{"formula": "ZrRh3Zn2", "sg": "P-3m1, no. 164", "case": "Nb_Zr, 1 in 6", "xc": "PBEsol", "mean density of states in a window of roughly ±0.4 eV centred on E_F [states/eV per atom]": 0.365}
{"formula": "AgCuSnTe3", "sg": "P2_1/m, no. 11", "case": "H_i⁰, 24-atom cell", "xc": "PBEsol", "mean density of states in a window of roughly ±0.4 eV centred on E_F [states/eV per atom]": 0.413}
{"formula": "Ba2Ca2Bi2S", "sg": "Fmmm", "xc": "r2SCAN", "cell volume per atom [Å^3/atom]": 36.6}
{"formula": "Ba4IrO6", "sg": "R-3c, no. 167", "case": "K_Ba (8-fold site), 1 in 16", "xc": "r2SCAN", "net spin magnetization integrated over the cell [Bohr magnetons]": 5, "maximum atom-resolved spin moment [Bohr magnetons]": 0.702}
{"formula": "Co4W2Si3Ge", "sg": "Amm2, no. 38", "xc": "r²SCAN+rVV10", "mean density of states in a window of roughly ±0.4 eV centred on E_F [states/eV per atom]": 0.655, "enthalpy of mixing ΔH_mix from the I4/mmm end members Co2WSi2 and Co2WGe2 [meV/atom]": 0.911}
{"formula": "V4GaC3", "sg": "P63/mmc", "case": "S substituting for C (site 1 of 2), 16.7% S", "xc": "vdW-DF-cx", "mean density of states in a window of roughly ±0.4 eV centred on E_F [states/eV per atom]": 0.591}
{"formula": "ZrNbSb", "sg": "Pnma, no. 62", "xc": "optB88-vdW", "mean density of states in a window of roughly ±0.4 eV centred on E_F [states/eV per atom]": 0.511}
{"formula": "Ba3Mg2Al7", "sg": "R-3m, no. 166", "xc": "HSE06", "mean density of states in a window of roughly ±0.4 eV centred on E_F [states/eV per atom]": 0.395}
{"formula": "YScAgCu", "sg": "F-43m, no. 216", "case": "(110)-oriented surface, 4.8 Å film", "xc": "PBEsol", "mean density of states in a window of roughly ±0.2 eV centred on E_F [states/eV per atom]": 1.071}
{"formula": "PtPd5GeSi2", "sg": "Amm2, no. 38", "case": "(010)-oriented surface, 22.3 Å film", "xc": "PBEsol", "E_surf [J m⁻²]": 1.70}
{"formula": "AmOCl", "sg": "P4/nmm, no. 129", "case": "(100)-oriented surface, 9.9 Å film", "xc": "PBEsol+SOC", "remark": "doubtful: differences from other cells or methods may come from unequal k-meshes, smearings or other settings", "E_surf [J m⁻²]": 0.67}
{"formula": "Ga5AlAs3Sb3", "sg": "Cm, no. 8", "case": "Se_As (site 3 of 3), 1 in 9", "xc": "r²SCAN+SOC", "remark": "doubtful: it includes the strain energy of another functional's geometry", "energy of substitution [eV]": 0.52}
{"formula": "Ba2HgSbBi", "sg": "Cmc2_1, no. 36", "case": "(100)-oriented surface, 9.8 Å film", "xc": "LDA", "computed E_g [eV]": 0.73}
{"formula": "ScTiCo4Ga6", "sg": "Amm2, no. 38", "xc": "HISS", "cell volume per atom [Å^3/atom]": 13.9}
{"formula": "K2P3", "sg": "Fmmm, no. 69", "case": "As_P (8-fold site), 8.33% As", "xc": "HSE06", "computed largest gap near E_F [eV]": 1.279, "computed HOMO-LUMO gap [eV]": 1.279}
{"formula": "ZrAu2Al", "sg": "P63/mmc", "case": "(10-10) surface, 11.5 Å film", "xc": "r2SCAN", "mean density of states in a window of roughly ±0.2 eV centred on E_F [states/eV per atom]": 0.512}